Calculated properties

the Ag3PS4(100) surface (space group Pmn2_1, no. 31) (film thickness 15.1 Å) was studied in DFT-PBEsol, where its ionization potential (IP) equals 5.55 eV.
Within DFT (LDA), a neutral vacancy on the Ga sublattice (V_Ga) in ScZnGaO4 (space group R3m, no. 160) (pure-element reservoirs, 28-atom supercell) is found to have a defect formation energy of 9.00 eV.